Computed values

Compound & Space group & Case & Theory & Remark & Result & experiment \\
\hline
triclinic C20H20F6O4PS12 & #2 & at 1.5 GPa & PBEsol+D3 & - & theoretical bandgap energy 0.0 eV & - \\
tetragonal Fe7InCN & #131 & - & MACE-MPA-0 (machine-learned potential) & - & Voigt–Reuss–Hill shear modulus 88.19 GPa; E_Hill 229.7 GPa; frequency of the highest optical mode at Γ in the computed cell 593.9 cm^-1; ΔE vs. F-43m order -8.977 meV atom⁻¹; Poisson's ratio (Voigt–Reuss–Hill average) 0.302; aggregate compressional wave velocity V_P 6.283 km/s & - \\
rhombohedral PbZrN2 & #166 & - & AM05 & - & V/N 14 A^3/atom & - \\
hexagonal SrAu3Ni2 & #191 & - & DFT-r2SCAN & - & incompressibility 117 GPa & - \\
cubic neon (Ne) & #229 & +1% biaxial strain in the (001) plane & r2SCAN+D3(BJ) & - & conduction-band effective mass 0.76 m_0 & unstrained Ne (solid, Fm-3m): electron mass 0.5 m_e (from Wannier series of Xe impurity, impurity exciton spectra) \\
TiMnO4 & P21/c & - & DFT-r2SCAN & - & a 5.362 Å; unit cell dimension b 4.509 Å; c 5.344 Å; mass per unit volume 4.694 g/cm^3; mean nearest-neighbour (NN) spacing 1.893 Å; lattice angle β of the conventional cell 114.0 degrees & - \\
cubic TaMo3 & #225 & - & DFT-PBEsol & - & V/N 16 A^3/atom & - \\
tetragonal tin dioxide (SnO2) & #87 & +3.38% shear strain between [100] and [001] & evGW0@r2SCAN & - & theoretical minimum direct band gap 4.213 eV & unstrained SnO2 (P42/mnm): band gap 3.5 eV (approximate) \\
MgZnMo2As4 & P-3m1 & - & DFT-PBEsol & - & theoretical bandgap energy 0.0 eV & - \\
tetragonal CdHgZn2S4 & #121 & -1% uniaxial strain along [001] & DFT-PBEsol & - & V/N 22 A^3/atom & - \\
monoclinic Pb5TeSe4 & #12 & at 3 GPa & DFT-r2SCAN & - & V/N 29 A^3/atom & - \\
rhombohedral Fe3Co2Al3 & #160 & at 3 GPa & DFT-r2SCAN & doubtful & density of electronic states g(E) within roughly 0.2 eV on either side of the Fermi level 0.577 states/eV per atom; spin polarization near E_F -17.87 %; max. atomic spin moment m_s 2.724 μ_B & - \\